Calculated properties

1. Mn₃Cr₂Sn(PO₄)₆ (P1, triclinic): r2SCAN+U elastic tensor component C44 42.6 GPa, elastic tensor component C55 43.2 GPa, elastic tensor component C66 44.8 GPa, elastic tensor component C14 -12.5 GPa, elastic tensor component C15 -10.6 GPa, elastic tensor component C16 -12.3 GPa
2. Fr2YbBr4 (I4/mmm): r2SCAN+rVV10 elastic tensor component C11 43.7 GPa, elastic tensor component C12 5.9 GPa, elastic tensor component C13 8.0 GPa, elastic tensor component C33 37.2 GPa, elastic tensor component C44 2.4 GPa, elastic tensor component C66 8.0 GPa
3. CrSnS₃ (R3̄, rhombohedral): r2SCAN+rVV10 elastic tensor component C11 125 GPa, elastic tensor component C12 42.5 GPa, elastic tensor component C13 23.6 GPa, elastic tensor component C33 13.1 GPa, elastic tensor component C44 15.3 GPa, elastic tensor component C14 0.0 GPa
4. MgZr₂ (C2/m, monoclinic): r2SCAN meta-GGA elastic tensor component C46 6.5 GPa
5. TiCoIrAl (F4̄3m, cubic): r2SCAN meta-GGA elastic tensor component C11 310 GPa, elastic tensor component C12 160 GPa, elastic tensor component C44 137 GPa
6. Mn13Ge2 (P-1): r2SCAN meta-GGA elastic tensor component C11 160 GPa, elastic tensor component C12 21.4 GPa, elastic tensor component C13 63.1 GPa, elastic tensor component C22 155 GPa, elastic tensor component C23 58.3 GPa, elastic tensor component C33 122 GPa
7. WFeB₂ (Amm2, orthorhombic): r2SCAN meta-GGA elastic tensor component C11 508 GPa, elastic tensor component C12 111 GPa, elastic tensor component C13 212 GPa, elastic tensor component C22 425 GPa, elastic tensor component C23 248 GPa, elastic tensor component C33 524 GPa
8. post-perovskite diiron trioxide (Cmcm, orthorhombic): r2SCAN+U (remark: elastically unstable) elastic tensor component C11 490 GPa, elastic tensor component C12 115 GPa, elastic tensor component C13 122 GPa, elastic tensor component C22 372 GPa, elastic tensor component C23 136 GPa, elastic tensor component C33 235 GPa
9. Sc₄O (Pm3̄m, cubic): r2SCAN meta-GGA elastic tensor component C11 122 GPa, elastic tensor component C12 64.7 GPa, elastic tensor component C44 74.2 GPa
10. Ca3Al2Si2 (Immm): r2SCAN meta-GGA elastic tensor component C44 29.3 GPa, elastic tensor component C55 40.8 GPa, elastic tensor component C66 38.3 GPa
11. Ti₂CBi (Pmmn, orthorhombic): r2SCAN+rVV10 elastic tensor component C11 298 GPa, elastic tensor component C12 51.9 GPa, elastic tensor component C13 17.5 GPa, elastic tensor component C22 239 GPa, elastic tensor component C23 23.9 GPa, elastic tensor component C33 57.4 GPa
12. BiInO₃ (bismuth indate) (Pna2₁, orthorhombic): r2SCAN meta-GGA elastic tensor component C44 54.4 GPa, elastic tensor component C55 62.8 GPa, elastic tensor component C66 54.1 GPa